Computed values

According to r²SCAN+rVV10, TlNpBr₅ (thallium neptunium bromide) in C2/c has an atomic volume of 34.4 Å^3/atom. According to r²SCAN+rVV10, Rb₂La₂US₆ (rubidium lanthanum uranium sulfide) in C2/m has an atomic volume of 32.1 Å^3/atom.